We ran hybrid DFT (HSE06) on orthorhombic Sr$_2$RhO$_5$ [Pna2$_1$, orthorhombic] and found that its calculated least direct gap is 1.59 eV.
We ran DFT (r2SCAN) on monoclinic AlHfO$_2$(BO$_3$) [Cc, monoclinic] and found that its volume is 10.2 Å³/atom.
We ran DFT (r2SCAN) on Nb5Co4Ge [C2/m] and found that its magnetic moment is 0.06 μB/atom.
When orthorhombic KV(HPO$_3$)$_2$ [Cmc2$_1$, orthorhombic] is calculated with r2SCAN+U (remark: the magnetic order is undecided), the largest atomic moment is 1.56 μB, the magnetisation is 0.15 T and the lead of parallel spins over the best other order is -1 meV per magnetic atom.
We ran r2SCAN+rVV10 on hexagonal Cu$_2$Ni$_4$Se$_5$ [P6$_3$/mmc, hexagonal] and found that its density is 7.18 g/cm³ and its cohesive energy is 4.04 eV/atom.
When orthorhombic Co$_3$Ni$_4$Pt(1 1 1) [Pmmm, orthorhombic] is calculated with DFT (r2SCAN), the surface energy is 2.29 J/m2.
When rhombohedral CaFe$_4$V$_2$O$_{12}$ [R3m, rhombohedral] is calculated with r2SCAN+U, the calculated least direct gap is 2.24 eV.
When rhombohedral Fe$_3$RhSi$_4$(11-20) [R3, rhombohedral] is calculated with DFT (r2SCAN), the surface energy is 1.97 J/m2.
When HfTi7 [Im-3m] is calculated with DFT (r2SCAN), the magnetic moment is 0.00 μB/atom.
We ran DFT (r2SCAN) on hexagonal MgPtGa [P6$_3$/mmc, hexagonal] and found that its relative energy of the half-Heusler form is 37 meV per atom.
We ran hybrid DFT (HSE06) on orthorhombic Li$_4$AgO$_3$ [Pmmm, orthorhombic] and found that its formation energy is -1.39 eV/atom.
We ran DFT (r2SCAN) on Y4MnN5 [C2/m] and found that its magnetic moment is 0.00 μB/atom.
We ran DFT (r2SCAN) on tetragonal Tb$_4$Fe$_2$Ni$_2$C$_4$H [P4$_2$/mmc, tetragonal] and found that its formation energy is -0.38 eV/atom.
We ran r2SCAN+DMFT at 600 K on hexagonal Sr$_2$RuNbO$_6$ [P6$_3$/mmc, hexagonal] and found that its magnetic ions' share of the states at the poorer edge of the gap by DMFT, taken as 0 if there is no gap or a wide band sets it is 0.00 %.
We ran DFT (r2SCAN) on orthorhombic ZrTaB$_2$ [Pmc2$_1$, orthorhombic] (spin polarization neglected) and found that its density is 9.86 g/cm³, its cohesive energy is 7.31 eV/atom and its states at Fermi level is 0.271 per eV per atom.
We ran r2SCAN+rVV10 on monoclinic NdScTe$_3$ [C2/m, monoclinic] (spin polarization neglected) and found that its formation energy is -1.58 eV/atom.